Calculated properties

| Crystal | Space group | Case | Theory | Result |
|---|---|---|---|---|
| Ga3Al2N4P | R3m | +1% biaxial strain in the (10-10) plane | HSE12 | energy relative to the unstrained cell 2.720 meV/atom; mean in-plane stress, positive in tension 3.524 GPa |
| ordered CdS0.6Te0.4 | I-4m2 | -2.25% strain applied along the [001] axis | rev-vdW-DF2 | energy relative to the unstrained cell 0.882 meV/atom; uniaxial stress, positive in tension -0.423 GPa |
| zinc-blende ZnS | F-43m | +1% biaxial strain in the (111) plane | LDA | energy relative to the unstrained cell 1.942 meV/atom; mean in-plane stress, positive in tension 1.628 GPa |
| B2 CoFe | Pm-3m | -2.4% biaxial strain in the (110) plane | MEAM (force field) | energy relative to the unstrained cell 19.74 meV/atom; mean in-plane stress, positive in tension -11.90 GPa |